DFT results

Compound & Symmetry & System & Method & E$_{surf}$ [J/m2] \\
\hline
rhombohedral Ga$_5$N$_2$P$_2$As & R3m & (11$\bar{2}$0) surface plane, 3.6 Å thick film & PET-OMAD-S (machine-learned potential) & 0.40 \\
monoclinic HfO$_2$ & P2$_1$/c & (001) surface plane, 5.2 Å thick film & PET-OMAD-S (machine-learned potential) & 1.39 \\
zinc-blende AlN & - & (110) surface plane, 4.6 Å thick film & r²SCAN & 2.64 \\
wurtzite AlP & P63mc & (11-20) surface, 9.7 Å film & PET-OMat-S (machine-learned potential) & 0.80 \\